Calculated properties

compound & symmetry & system & functional & remark & result \\
\hline
WCl$_{5}$ & C2/m & - & rev-vdW-DF2 & open d shells are described poorly without a U; only collinear orders in a small cell were searched & net moment m per formula unit 0.66 Bohr magnetons; maximum local moment m$_{max}$ 0.69 Bohr magnetons \\
BaCuAs & P6$_{3}$/mmc & structure optimized with r2SCAN & DFT-r2SCAN & without dispersion, so weakly bound layers or chains may lie too far apart; its Fermi surface is small, so slight doping could change this greatly; it has a gap, or nearly one, in some functional, so may be no metal & ρλ along the a axis at constant λ 213 ×10⁻¹⁶ Ω m²; resistivity–mean free path product for transport along c, constant-λ approximation 434 ×10⁻¹⁶ Ω m²; constant-mean-free-path ρλ (harmonic mean over the three principal axes) 257 ×10⁻¹⁶ Ω m² \\
Si(OEt)4 adsorbed on amorphous SiO2 with 4.1 Si-CH3 per nm² & - & coverage 0.69 × 10¹⁴ cm⁻², molecular state & r2SCAN+rVV10 & one small patch, and a learned potential made the glass & surface preparation energy (distortion to the adsorption geometry) 0.05 eV; adsorbate preparation energy 0.03 eV; interaction term of the adsorption energy, with adsorbate and surface in their deformed geometries -0.85 eV; nonlocal vdW term of the adsorption energy -0.58 eV \\
TiSi$_{2}$ & Fddd & freestanding 2.98-nm-thick (001)-oriented thin film, a < b < c, 14 atomic layers thick & DFT-r2SCAN & - & relaxed interlayer distance between layers 1 and 2 from the top 2.120 Å; relaxed interlayer distance between layers 2 and 3 from the top 2.142 Å; relaxed interlayer distance between layers 3 and 4 from the top 2.124 Å \\
one Bi atom on a suspended graphene membrane with two adjacent carbon atoms missing & - & - & RPBE on r2SCAN+rVV10 geometries & not checked against measurements; leaving the opening costs more & trans-sheet penetration energy barrier measured from the as-landed position 2.71 eV \\
Al$_{0.83}$Sc$_{0.17}$N (wurtzite), Y content 12.5% of cation sites & - & zero external stress, random alloy modelled by one Al$_{34}$Sc$_{8}$Y$_{6}$N$_{48}$ SQS & DFT-HSE06 & this method missed its lab check & theoretical bandgap energy (counting any defect levels) 4.50 eV \\
H-passivated Si(001)-(2×1) & - & reaction GeH2(g) + H* → GeH3* (insertion in a surface bond) at a surface Si atom, slab model with a 2.36 nm² lateral cell & r2SCAN+rVV10 & not checked against measurements & activation barrier from the adsorbed state 0.18 eV; transition-state energy relative to the separated reactants -0.85 eV; reverse barrier 1.43 eV \\
bare AlN(10$\bar{1}$0) surface & - & O atom (bonded to C, and to Al of the surface) of intact adsorbed acetylacetone (enol), adsorbed at a surface density of 1.08 × 10¹⁴ per cm² & r2SCAN+rVV10 & at best metastable, as a reacted form is lower & d_O-C 1.35 Å; adsorbate–substrate bond distance d(O–Al) 1.76 Å; height h above the top non-H atom of the adsorbate-free slab 1.8 Å \\
YNiAl2 & Cmcm & r2SCAN structure, axes a < c < b & LAK + Boltzmann transport with a constant mean free path & the same calculation in r2SCAN missed its lab check; so anisotropic that a polycrystal's value can lie far from the mean & 1/(e·abs(mean R$_{H}$)) at 295 K 2.63 ×10²² cm⁻³; Hall mobility at 295 K normalized to a 1 nm mean free path 1.35 cm² V⁻¹ s⁻¹ \\
amorphous Si$_{42}$C$_{10}$O$_{64}$ cell representing H-free SiOC with 9 at.% C & - & one Ne atom, at one cell's limiting aperture, a ring window of 6 Si, 1 C and 5 O atoms, centered 1.73 Å from the closest atom of the undeformed glass, nearest contact Ne–O 2.27 Å & r2SCAN+rVV10 & the glass is a bond-switching model & hop length 7.4 Å; largest net atomic displacement in the glass network on barrier crossing 0.0 Å; saddle-point energy of that single hop relative to its higher-energy endpoint (lower-precision settings) 1.24 eV; saddle-point energy of that single hop relative to its lower-energy endpoint (lower-precision settings) 1.25 eV \\
gaseous SiCl3(PMe3) & - & name: trichloro(trimethylphosphine)silicon & ωB97M-V//ωB97X-D3(BJ) & not checked against measurements & adiabatic electron affinity (optimised anion fragmented but still loosely held together) 2.69 eV \\
Zr$_{3}$Al$_{2}$ & P4$_{2}$/mnm & structure optimized with r2SCAN & DFT-r2SCAN & - & specific Sharvin conductance, (001) plane 0.574 ×10¹⁵ S/m²; specific Sharvin conductance, (100) plane 0.352 ×10¹⁵ S/m²; specific Sharvin conductance, (110) plane 0.338 ×10¹⁵ S/m²; specific Sharvin conductance, (101) plane 0.508 ×10¹⁵ S/m²; specific Sharvin conductance, (111) plane 0.467 ×10¹⁵ S/m² \\
phosphosilicate glass (P/Si molar ratio 0.125, simulated as Si$_{32}$P$_{4}$O$_{74}$) & - & reaction P-O + NH3 → P-NH2 + H-O of one molecule with one P-O bond, single reaction site picked for a low TS: breaking bond 1.59 Å, first shell of attacked P 4 O, first shell of leaving O 2 P, angle at leaving atom 132° & r2SCAN on r2SCAN+rVV10 geometries & barely checked against measurements; the glass is a bond-switching model; probably about 0.2 eV too low, to judge by coupled cluster on molecules; the highest of 2 saddles; a higher saddle may lie on the way & transition state energy E$_{TS}$ (referenced to the free gas and pristine glass) 1.28 eV; reaction barrier measured from the molecule's most stable state beside the bond 1.41 eV \\
the reaction CH3NH2* → CH2NH2* + H* on Ni/Si-terminated NiSi(111) & - & - & RPBE//rev-vdW-DF2 & a much lower path may exist & activation energy (E$_{a}$) relative to the adsorbed reactant state 1.70 eV; transition-state energy relative to the gas-phase reactant 0.84 eV \\
otherwise H-terminated GaN(0001) & - & reaction GaCH3(g) + NH2* → NH(GaH(CH3))* (insertion in a surface bond) at a surface Ga atom, H adatoms at 0.75 per surface atom, one of them on an adjacent Ga, 1.05 nm² cell & HSE06-D3(BJ)//r2SCAN+rVV10 & not checked against measurements; the surface rearranged as it relaxed & energy of adsorption before reaction, with negative values for bound states -3.10 eV; overall reaction energy, from the separated reactants to the product -2.16 eV \\
low-density amorphous InGaZnO$_{4}$ (5.24 g/cm³) & - & O atom (bonded to 2 In and 1 Ga; 2.94 Å from the defect) at an O vacancy (charge +2; the missing O was bonded to 2 Ga and 1 Zn; nearest metals Zn at 1.7 Å, Ga at 2.6 Å, Ga at 2.8 Å, Ga at 3.6 Å and Ga at 3.7 Å) & DFT-r2SCAN & not checked against measurements; a learned potential made the glass; includes a lasting rearrangement of the glass; without the cell's charged background, about 0.2 eV higher per unit of positive charge; with the core hole its sign may differ & ΔE$_{B}$(O 1s, initial state) with respect to the pristine-film O average -0.12 eV; initial-state chemical shift of the O 1s XPS binding energy from the same atom's defect-free value 0.05 eV \\
bixbyite Y$_{2}$O$_{3}$ & - & substitutional erbium on the yttrium site (ErY), 24d site, 6 oxygen neighbours, average distance 2.28 Å, growth conditions that minimize the formation energy, with erbium at -7.94 eV and yttrium at -8.04 eV relative to the pure elements & r2SCAN with HSE06 band edges & the guest's 4f shell is frozen; not checked against measurements & defect formation energy of the 0 charge state for E$_{F}$ at the valence band edge 0.01 eV; defect formation energy at mid-gap 0.01 eV \\
a vacancy of O at the 180° domain wall on (010) in polar orthorhombic (Pca21) ZrO2 & - & with the tetragonal pattern kept and the polar layers in register, charge 0, defect at (0.25, 0.75, 0.25) of the non-polar parent's cell, 3-fold O site, one defect per 54 Å² of wall, wall moving with oxygen staying in its cation tetrahedron & r2SCAN on r2SCAN+rVV10 geometries & not checked against measurements & activation energy for the domain wall to step through the defect (easier direction) 0.014 eV; E$_{b}$ (wall step through the defect, harder direction) 0.136 eV; overall barrier to wall passage through the defect, lower-barrier direction 0.242 eV; largest overall uphill energy for the domain wall to get past the defect, harder of the two directions 0.243 eV; activation energy for motion of an equal area of pristine domain wall 0.056 eV \\
HfO$_{2}$/GaN(0001) & - & mean line of the regular N atoms inside the GaN in a stack & PBEsol ΔSCF on HSE06 geometries & one small model of the interface & N 1s CEBE relative to E$_{v}$ of GaN, calibrated using a single measured line 396.18 eV \\
one Ca atom on free-standing monolayer h-BN with a single B vacancy whose 3 rim atoms are replaced by O & - & where it lands & r2SCAN+rVV10 & this method missed its lab check & out-of-plane distance from the center plane of the sheet 2.07 Å \\
H/Ge(001)-(2×1), H-covered everywhere but the reaction site & - & reaction C2H2(g) → C2H2* (addition to dangling bonds; one C atom bonds to each site) at the two atoms of one dimer (bare Ge and bare Ge), slab model with a 2.56 nm² lateral cell & r2SCAN+rVV10 & this method missed its lab check on barriers & activation barrier from the adsorbed state 0.18 eV; transition-state energy relative to the separated reactants -0.31 eV; reverse barrier 1.85 eV \\
Rh(111) substrate with a pseudomorphic Ru coating & - & 1-ML overlayer & r2SCAN+rVV10 & the slab's magnetism may be an artefact & work function 5.31 eV; closest film–substrate contact to Rh, first film layer 2.60 Å; first-layer Bader charge per atom 0.03 e; layer-resolved Hirshfeld spin moment per atom of the top layer, absolute value 0.00 Bohr magnetons; top-layer ε$_{d}$ relative to E$_{F}$ -1.58 eV \\
amorphous Ga-Zn oxide (Ga:Zn = 1:1) & - & Zn atom (bonded to 5 O; to 4 O without the defect; 2.17 Å from the defect) at an O vacancy (charge +2; the missing O was bonded to 1 Ga and 3 Zn; nearest metals Ga at 2.1 Å, Zn at 2.2 Å, Zn at 2.2 Å, Zn at 2.2 Å and Ga at 3.0 Å) & DFT-r2SCAN & such values missed their lab check; a learned potential made the glass; includes a lasting rearrangement of the glass & ⁶⁷Zn quadrupolar coupling constant C_Q 28.4 MHz; EFG tensor asymmetry 0.17 \\
the aqueous cleavage of the Si-N bond of SiF3-NHSiH3 (a cluster model of silicon nitride) by water (helped by NH3) & - & 3 further explicit waters, etchant at 1 mol/L, an alternative to the lowest path found, associative path & ωB97M-V/C-PCM//B3LYP-D4 & this method missed its lab check; the vibrations don't confirm a saddle; ωB97M-V's Si-N barriers are far below those from measured etch rates & free energy of activation ΔG$_{act}$ (25 °C, max. rise from reactants or any prior minimum) 31.2 kJ mol⁻¹ \\
[Ti(C$_{3}$H$_{6}$NO$_{2}$)(OH)$_{3}$(H$_{2}$O)]⁰(aq) & - & distorted octahedral, singlet, ligand bound by 1 amine N and 1 carboxyl O; ligand, in any protonation state: β-alaninate & B3LYP-D4/C-PCM with no outer waters & - & r(O–H) for the most positive H 0.971 Å; E$_{ZPE}$ 426.9 kJ mol⁻¹; coordination number of Ti 6 \\
a single Cu adatom at an A step (with a square microfacet), with In in every second site of its edge, of Cu(111) & - & - & r2SCAN+rVV10 & the adatom is metastable, as it's lower once it enters or rearranges the surface; the added element's arrangement is assumed & first-neighbor distance to Cu at the foot of the step 2.36 Å; adatom Bader charge at the step's foot -0.02 e; absolute Hirshfeld spin magnetic moment at the base of the step 0.00 Bohr magnetons \\
gaseous GeCl3I & - & name: trichloroiodogermane & binary-encounter-Bethe (BEB) theory on Hartree-Fock orbitals with an ωB97M-V threshold & not checked against measurements & peak electron-impact TICS 16.5 Å²; electron kinetic energy at the ionisation cross-section peak (E$_{peak}$) 65 eV \\
bare CoSi2(111), ending in a Si-Co-Si trilayer & - & F atom (in FS; bonded to S) of reacted SF4 (split into FS (on Co and Si) and 3 × F (on Si)), coverage 0.91 per nm² & RPBE ΔSCF on r2SCAN+rVV10 geometries & not checked against measurements; other products may be lower & chemical shift ΔE$_{b}$ of the F 1s photoelectron line against its mean position for the different S-bonded F atoms in SF$_{4}$ vapour, on adding the substrate's work function before adsorption -4.34 eV \\
nickel (111) surface, bare before adsorption, with 9.6 × 10¹⁴ H atoms/cm² adsorbed & - & periodic surface cell, 0.62 nm² in area & r2SCAN+rVV10 & its electronic state is in doubt; this method missed its lab check on level shifts & work function 5.16 eV; work function shift with respect to the unmodified surface 0.22 eV \\
monoclinic (P21/c) ZrO2 with Dy on 12.5% of the cation sites and compensating vacancies on 3.12% of the O sites & - & stress-free, one quasi-random Zr28Dy4O62 cell & DFT (LDA) & not checked against measurements; a more distorted form of the stress-free polar phase is lower & relative energy (polar Pca2_1 phase = 0) -30.1 meV per formula unit \\
gaseous Ge(CH2Ph)Cl3⁺ & - & doublet, cation of: (benzyl)trichlorogermane & ωB97X-D3(BJ) & - & Hirshfeld atomic charge of Ge 0.45 e; Hirshfeld charge on the benzyl ligand 0.76 e; least positive chlorine partial atomic charge (Hirshfeld) -0.08 e; most positive Hirshfeld charge on a single Cl atom -0.05 e; Hirshfeld N$_{α}$ − N$_{β}$ for the Ge atom 0.06; Hirshfeld spin population on the benzyl ligand 0.89 \\
NiCl$_{2}$ + SiCl$_{3}$ → NiCl + SiCl$_{4}$ reaction with all species adsorbed on Si-terminated NiSi$_{2}$(111) & - & - & r2SCAN+rVV10//rev-vdW-DF2 & this method puts whole depositions too far uphill & reaction energy for separately adsorbed reactants and products 0.03 eV \\